Calculated properties

Compound & Case & Functional & Remark & Co-adsorption energy of both molecules before reaction (negative if bound) [eV] & Reaction energy (from the separated reactants to the separated products) [eV] & Reaction energy (from the separated reactants to the adsorbed products, before desorption) [eV] \\
\hline
α-quartz SiO2(10-10) with 7.6 vicinal silanols per nm² & etch step (*O)3Si(OH) + HF(g) + HF(g) → (*O)2SiF(OH) + *OH + HF(g) (HF breaking the Si-O back bond, with a second HF as the proton's relay), 1.31 nm² cell & HSE06-D3(BJ)//r2SCAN+rVV10 with a ωB97M-V cluster correction & not checked against measurements & -1.10 & 1.51 & 0.80 \\